DFT results

## amorphous HfO2 with 6.7 OH per nm², HfCl4 adsorbed on a full inhibitor layer of 3-hexyne (bound by hexyne + H* → C6H11*; 2.5 per nm²), 1.19 nm² cell, gas at 10 Pa
transition-state theory on ωB97M-V//r2SCAN+rVV10 results
remark: not checked against measurements; one patch of a glass that a learned potential made; with estimated vibrations
log10 of the equilibrium site occupancy (fraction of sites) by the intact molecule at 250 °C, neglecting reactions: 0.0

## Ge vacancy near the interface of SiO2 on relaxed Si0.75Ge0.25(001), 7.9 Å into the Si0.75Ge0.25 from interface 1, at a site bonded to 1 Ge + 3 Si
HSE results
remark: one site in one model; this method missed its lab check
vertical trap level above EV of Si0.75Ge0.25, charge state +1 → 0: 0.20 eV
relaxation energy after the vertical transition from charge +1 to 0: 0.12 eV
vertical trap level above EV of Si0.75Ge0.25, charge state 0 → +1: -0.31 eV
relaxation energy after the vertical transition from charge 0 to +1: 0.38 eV
configuration-coordinate difference ΔQ between the +1 and 0 charge states: 7.1 amu^½ Å

## reaction Ru(C2H5)Cp(CO)2* → Ru(C2H4)Cp(CO)2* + H* on Ru(0001) precovered with 1.9 (Cp) per nm², 1.59 nm² cell
RPBE//rev-vdW-DF2 results
apparent activation energy relative to the gas-phase reactant: 1.33 eV
transition-state energy relative to that on the clean surface, both referenced to the gas phase: 0.68 eV

## gas-phase DEA reaction SiF3(NCO) + e⁻ → SiF2(NCO) + F⁻
ωB97M-V//ωB97X-D3(BJ) results
remark: not checked against measurements
thermochemical threshold at 0 K: 3.69 eV

## Si36N22C28H54 model of a-SiCN:H at 39 at% H, one CH4 molecule
rev-vdW-DF2 on r2SCAN+rVV10 geometries results
remark: not checked against measurements; the glass is a bond-switching model
dissolution energy at the most favourable site (referenced to the free gas, negative for binding, 5-cell median): -0.28 eV

## the gas-phase dissociative ionization e⁻ + AlMe(OSiH3) → Al(OSiH3) + CH3⁺ + 2 e⁻
B2GP-PLYP-D3(BJ)//ωB97X-D3(BJ) results
remark: not checked against measurements
thermochemical threshold at 0 K: 11.13 eV

## Σ17 (223)[1-10] symmetric tilt grain boundary in rock-salt TaC
PBEsol with spin–orbit coupling + Landauer transport results
remark: the same calculation in r2SCAN missed its lab check on pure metals' clean boundaries
RA product: 1.21 fΩ m²
mean electron reflectance: 57.6 %
areal Landauer conductance: 0.4761 ×10¹⁵ S/m²

## fluorinated m-ZrO2(-111) with 18.0 F/nm², top Zr atom (originally bonded to already come out onto the surface, 6.4 Å from its site, and has 6 F) carrying 1 py (py = pyridine), in a rebuilt form of the surface, 1.33 nm² cell
r2SCAN+rVV10 results
remark: includes a rearrangement of the surface; the surface has many rebuilt forms, and lower ones may exist; the surface is metastable, as it has a lower form
Zr Bader charge: 2.81 e
total Bader charge on the ligands: 0.18 e
outward atomic displacement of Zr: -0.38 angstrom
smallest bond length linking the zirconium atom to the surface: 2.09 angstrom
number of surface atoms still bonded to the Zr atom: 3

## surface decomposition of CH3CH2CH2* to CH3CHCH2* + H* on the Si termination of tetragonal-phase WSi2(112)
harmonic transition-state theory on r2SCAN+rVV10//rev-vdW-DF2 results
remark: the same calculation in rev-vdW-DF2 missed its lab check on barriers; the barrier may be too low, as DFT didn't follow the whole path
log10 of the forward rate coefficient in s⁻¹ at 200 °C: -4.7
log10 of the forward rate coefficient in s⁻¹ at 300 °C: -1.5
log10 of the forward rate coefficient in s⁻¹ at 400 °C: 0.7
log10(k_rev/s⁻¹) at 300 °C, per site at unit coverages: -0.6

## rutile TiO2/GeO2 (001) superlattice, 2 and 2 cation planes in turn, stress-free
r2SCAN+rVV10 results
remark: not checked against measurements
formation energy from 0.5 rutile TiO2 and 0.5 rutile GeO2: 123.4 meV per formula unit

## gaseous InClBr, name: bromochloroindium
PBE0-D3(BJ)//ωB97X-D3(BJ) results
remark: not checked against measurements
vertical ionisation energy (VIE): 8.91 eV
ionization energy (adiabatic): 7.98 eV
vertical electron affinity: 2.62 eV
electron affinity E(optimized neutral) − E(optimized anion): 3.21 eV
anion vertical detachment energy: 3.57 eV

## reaction Me-amd* → CH3NC(CH3)NCH2* + H* on Al-terminated θ-CuAl2(001), Me-amd: N,N'-dimethylacetamidinate
harmonic transition-state theory on optB88-vdW//rev-vdW-DF2 results
remark: the same calculation in rev-vdW-DF2 missed its lab check on barriers
log10 of the forward rate coefficient in s⁻¹ at 200 °C: 2.6
log10 of the forward rate coefficient in s⁻¹ at 300 °C: 4.2
log10 of the forward rate coefficient in s⁻¹ at 400 °C: 5.4
log10(k_rev/s⁻¹) at 300 °C, per site at unit coverages: 4.2